{"compound": "Ba2SrFeO6", "space_group": "Fm-3m", "method": "r2SCAN+U", "bulk modulus B0 [GPa]": 110}
{"compound": "C13H13N5S", "space_group": "P-1", "method": "DFT-r2SCAN", "non-SOC r2SCAN band gap [eV]": 2.83}
{"compound": "CaB5O8(OH)·H2O", "space_group": "P21/c", "method": "r2SCAN+rVV10", "electron effective mass along a direction 2° from [001] [m_0]": 0.64, "effective electron mass at 2° to the a* axis [m_0]": 0.72, "electron mass parallel to the b-axis [m_0]": 0.90}
{"compound": "rhombohedral Li16Nb2ON8", "space_group": "R-3", "method": "r2SCAN shifted to the HSE06 gap", "static refractive index n(0)": 2.15, "optical dielectric constant": 4.61, "RI at 589 nm": 2.22, "birefringence in the long-wavelength limit": 0.013, "optical anisotropy Δn (589 nm)": 0.017, "Abbe number": 21}